Within G0W0@ωB97X-D3(BJ)//ωB97X-D3(BJ), gaseous MoCl5(OSiMe3) (name: pentachloro(trimethylsiloxo)molybdenum) (remark: not checked against measurements) is found to have a binding energy of occupied level 19 (counted from the highest, with levels of like energy grouped) of 24.4 eV, a binding energy of occupied level 20 (counted from the highest, with levels of like energy grouped) of 25.1 eV and a binding energy of occupied level 21 (counted from the highest, with levels of like energy grouped) of 30.7 eV.